Simulation summary

Ti2Nb2C3 [R-3m]; r²SCAN; net magnetic moment: 0.0 μB per atom
BaBi2Mo4O16 [#15]; r2SCAN+rVV10; net magnetic moment: 0.0 μB per atom
CoPd7 [#139]; r²SCAN; net magnetic moment: 0.6 μB per atom
CCo2GaY [#63]; r²SCAN; net magnetic moment: 0.0 μB per atom
Cu6ZnSi [P-6m2]; r²SCAN; net magnetic moment: 0.0 μB per atom
CrO6ScTe [#150]; HSE06 (remark: the magnetic order is undecided); net magnetic moment: 0.1 μB per atom
strontium orthogermanate [#164]; r²SCAN; net magnetic moment: 0.0 μB per atom
Ba2NiH5 [P4/nmm]; r²SCAN; net magnetic moment: 0.0 μB per atom
SSb3Te2 [#164]; rev-vdW-DF2; net magnetic moment: 0.0 μB per atom
BiMoO4 [#2]; r²SCAN; net magnetic moment: 0.0 μB per atom
chalcopyrite As2BeGe; r²SCAN; net magnetic moment: 0.0 μB per atom
ordered MgTe0.25Se0.75 [#31]; r2SCAN+rVV10; net magnetic moment: 0.0 μB per atom
SnZr [#225]; r2SCAN+rVV10; net magnetic moment: 0.0 μB per atom
In8SbAs7 [F-43m]; r2SCAN+rVV10; net magnetic moment: 0.0 μB per atom
Ba2LaReO6 [Fm-3m]; r²SCAN (remark: the magnetic order is undecided); net magnetic moment: 0.2 μB per atom
AgF6Mn [#2]; r2SCAN+U; net magnetic moment: 0.2 μB per atom
Bi2O6Sr3 [#139]; r²SCAN; net magnetic moment: 0.0 μB per atom
ClHo3O4 [#63]; r2SCAN+rVV10 (remark: 4f moments left out); net magnetic moment: 0.0 μB per atom
Nb4Si5V2 [#72]; r²SCAN; net magnetic moment: 0.0 μB per atom
alpha-quartz SiO2 [P3121]; r²SCAN; net magnetic moment: 0.0 μB per atom
PdTl2 [I4/mcm]; r²SCAN; net magnetic moment: 0.0 μB per atom
Cu2MnSn [Fm-3m]; PBEsol; net magnetic moment: 0.9 μB per atom [measured: saturation moment per atom = 1.03 μB (L21, spontaneous magnetisation at 4.2 or 5 K)]
GaMnNi3 [#15]; r²SCAN; net magnetic moment: 0.0 μB per atom
CrSe3Tb [#62]; r2SCAN+rVV10 (remark: 4f moments left out); net magnetic moment: 0.0 μB per atom
Ni4Sb [#87]; r²SCAN; net magnetic moment: 0.0 μB per atom
La3Ni2Cu3 [P-62m]; r²SCAN; net magnetic moment: 0.0 μB per atom
CdCsLuTe3 [#63]; r²SCAN; net magnetic moment: 0.0 μB per atom
Mn6ScSn6 [#191]; r²SCAN (remark: the magnetic order is undecided); net magnetic moment: 0.0 μB per atom
WIr2 [Pnma]; r²SCAN; net magnetic moment: 0.0 μB per atom
ClCs3O [#194]; r²SCAN; net magnetic moment: 0.0 μB per atom
K2NiF4-type CrO4Sr2; r2SCAN+U; net magnetic moment: 0.0 μB per atom
Ag3F7Zr [#8]; r²SCAN; net magnetic moment: 0.0 μB per atom